Formula & Symmetry & System & Functional & Result \\
\hline
orthorhombic Ni3Pd & Imm2 & spin-polarized, FM & PBEsol & unit-cell parameter a 2.574 angstrom; b 8.279 angstrom; c 4.350 angstrom; ρ_calc 10.12 g/cc; mean nearest-neighbour distance 2.493 angstrom \\
monoclinic Mo2VZrN4 & P2/m & P2/m ordered phase, 22% dissimilar pairs & N12 & N(E) within ~0.4 eV of E_F 0.431 states/eV per atom \\